When Cd2B2O5 in P-1 is calculated with r2SCAN, the density is 5.14 g/cm3, the energy relative to competing phases is -3 meV per atom and the E$_{coh}$ per atom is 5.25 eV/atom.